compound  space group  system  theory  remark  VBM depth below vacuum [eV]
ScSb3Se4Te2  -  sheet  revTPSS  doubtful  5.7
In5PAs2Sb2  Imm2  (100) surface, 6.6 Å film  r²SCAN  -  5.0
Si (silicon)  C2/m, monoclinic  (010) surface, 7.7 Å film, hydrogen-capped  r2SCAN+rVV10  -  5.6
TlK2Cl3(001)  Immm, orthorhombic  20.0 Å film  r2SCAN+D3(BJ)-ATM  -  5.1
HgAg2GeS2Te2(110)  Fmm2, orthorhombic  9.0 Å film  PBEsol  doubtful: the cells may differ in a second way, such as a distortion that only some of them made, so their differences needn't come from the stated change  5.2
SrRuPF  P4/nmm  (100) surface, 4.0 Å film  r²SCAN  -  4.0
SnAuScS2Se(010)  Cmcm, orthorhombic  7.0 Å film  PBEsol  -  5.3
ZnCdMg2O4(100)  I-42m, tetragonal  9.4 Å film  LDA  -  6.3
Na2KP(100)  Pmmn, orthorhombic  19.6 Å film  PBEsol  -  3.2
vacancy-ordered double perovskite Cs2HfBr6  Fm-3m  (111) surface, 18.7 Å film  r2SCAN+rVV10+SOC  -  6.4
Sn2HfSiO8(010)  Immm, orthorhombic  9.8 Å film  HSE06  -  7.5
MgTe (magnesium telluride)  R-3m, rhombohedral  two-dimensional crystal, 1 layer  TASK  -  6.4
Mo2SSeTe2  C2/m, monoclinic  two-dimensional crystal, 2 layers  r²SCAN  -  4.1
Ge5SSe3Te  R3m  (11-20) surface, 5.9 Å film  HSE06  -  5.4
monoclinic zirconium dioxide(110)  P21/c, monoclinic  3.6 Å film  r2SCAN+D3(BJ)-ATM  -  6.7
Hg2Cd3STe4(010)  P1, triclinic  6.7 Å film  vdW-DF2  -  5.5